DFT results

According to HSE12s, a (101) film of Hf3Ru2Pd (about 12 Å thick ({310} on the underlying cubic axes), with Co for the outermost Ru) has a net moment of 0.1 μB/atom.

According to HLE17, rocksalt AmP has a net moment of 3.0 μB/atom.

At the PBEsol level, Fe6In2Sn3Pb in Imm2 (remark: not the ground state) shows a net moment of 0.9 μB/atom.

At the r2SCAN level, Nb2TiVS5O3 in Cm shows a net moment of 0.2 μB/atom.

At the rev-vdW-DF2+SOC level, Co4Ni in C2/m shows a net moment of 1.4 μB/atom.

At the PBEsol level, a (110) thin film of MnFe2PdNi2 (about 7 Å thick (on the ordered crystal's own axes), with Pt for the outermost Mn) shows a net moment of 1.5 μB/atom.

According to PBEsol, FePtMn2Ni4 in Amm2 has a net moment of 1.5 μB/atom.

At the PBEsol level, a (100) thin film of ZrVSb (about 8 Å thick (on the ordered crystal's own axes), with P for the outermost Sb) (remark: doubtful) shows a net moment of 0.1 μB/atom.

At the r2SCAN level, Hf2MnCo3 in R-3m shows a net moment of 0.9 μB/atom.

At the PBEsol+SOC level, ZnVO3 in Cmcm shows a net moment of 0.2 μB/atom.

At the r2SCAN level, SrMgCuF8 in Cm shows a net moment of 0.1 μB/atom.

At the PBEsol level, the MnFe2Ni(11-20) surface in P-6m2 (4.9 Å film) (remark: doubtful: the cells may differ in a second way, such as a distortion that only some of them made, so their differences needn't come from the stated change) shows a net moment of 2.1 μB/atom.

At the PBEsol level, the HfVAu4(101) surface in P4/mmm (9.6 Å film) shows a net moment of 0.4 μB/atom.

According to LDA, the U2Pt2In(100) surface in P4/mbm (11.5 Å film) (remark: not the ground state) has a net moment of 0.8 μB/atom.

At the TPSS level, Cs2InCrI3Cl3 in Fmm2 shows a net moment of 0.3 μB/atom.

According to PBEsol, the Mn2HfWO8(010) surface in Cmmm (10.5 Å film) (remark: not the ground state) has a net moment of 0.7 μB/atom.

According to LDA, Mo4AlS8 in I-4m2 has a net moment of 0.0 μB/atom.

According to HSEsol, WV3Se8 in Cm has a net moment of 0.2 μB/atom.

According to PBEsol+SOC, a (11-20) thin film of Gd2O3 (about 7 Å thick, with Ga for the outermost Gd) has a net moment of 1.4 μB/atom.

At the HSEsol level, SrNi2ZnF8 in Cmmm shows a net moment of 0.3 μB/atom.

According to HSE06, FeTa2S6 in C2/m has a net moment of 0.2 μB/atom.

According to HSE06, the FeCuO(100) surface in P4/nmm (11.3 Å film) (remark: not the ground state; doubtful: the cells may be in different spin or electronic states, so their differences needn't come from the stated change) has a net moment of 1.1 μB/atom.

According to rVV10, a two-dimensional (2D) nanosheet of MnCoSe2 in P-4m2 (1 layer) (remark: doubtful) has a net moment of 0.3 μB/atom.

At the HSE06 level, the Nb4Mn5Al(110) surface in P4/mmm (8.6 Å film) shows a net moment of 0.9 μB/atom.

According to PBEsol, the (11-20) surface of SmPdP in P63/mmc (6.2 Å film) has a net moment of 1.8 μB/atom.

According to optB86b-vdW, the Fe3As(10-10) surface in P63/mmc (4.3 Å film) has a net moment of 1.6 μB/atom.

At the AM05 level, the MnNi3(0001) surface in P63/mmc (8.1 Å film) shows a net moment of 1.3 μB/atom.

At the optPBE-vdW level, the VPd5(100) surface in Cmmm (7.7 Å film) shows a net moment of 0.2 μB/atom.

At the r2SCAN level, Co6Zn2C in P4/mmm shows a net moment of 0.9 μB/atom.

According to PBEsol, the NbCrP(10-10) surface in P-62m (5.5 Å film) has a net moment of 0.3 μB/atom.

At the r2SCAN level, the (110) surface of ScInMnSe3 in Cmcm (11.1 Å film) (remark: not the ground state) shows a net moment of 0.8 μB/atom.

According to PBEsol, the U2Ir2Sn(100) surface in P4/mbm (7.6 Å film) has a net moment of 0.6 μB/atom.